Simulation summary

Q: What does r2SCAN+rVV10 give for the reaction NH2N(CH3)2(g) → NH2* + N(CH3)2* (dissociative adsorption; NH2 goes to the N atom and N(CH3)2 to the Al atom) at two top atoms that face each other across a trough (bare Al and bare N) on pristine (10-10) facet of AlN (lateral cell size 1.23 nm²)?
A: The N···N distance at the TS (bond formation) is 1.93 angstrom, the saddle-point distance R(N···Al) of the bond formed in the reaction is 1.95 angstrom, the N-N distance at the transition state (a bond that the reaction breaks) is 2.07 Å and the lower limit on νi of the TS imaginary mode is 330 cm^-1.